F-43m CuBr(110) on Fd-3m Si(110), fit 3 was studied in r²SCAN+rVV10, where its interfacial separation energy per unit area equals 1.24 J/m², its d_min across the interface equals 2.22 Å and its interface dipole potential step equals -0.41 eV.
Within r²SCAN+rVV10, P-6m2 TaN(11-20) on Pna21 MgSiN2(010) (remark: this method failed a lab check: work of separation) is found to have a work of separation (WoS) of 3.13 J/m².
Pbam Bi2Al4O9(010) on P21/c La2Si2O7(011) was studied in r²SCAN+rVV10, where its work of separation (WoS) equals 1.10 J/m², its minimum atom–atom distance between film and substrate equals 2.39 Å and its interface dipole barrier equals 1.32 eV.
a film of ScAlN₂(100) (Pmc2₁) [wurtzite (11-20)] on ScAl₃N₄(010) (Cm) [wurtzite (11-20)] was studied in r²SCAN+rVV10, where its work of separation (WoS) equals 1.85 J/m², its minimum atom–atom distance between film and substrate equals 1.82 Å and its interface dipole barrier equals 1.08 eV.